[rev-vdW-DF2] SiH2I(ads) on Ti5Si3(0001) with Si/Ti termination (remark: this method missed its lab check; the program warned about an electronic state): ΔEf (vs. SiH4(g), HI(g), H2(g)) = -3.30 eV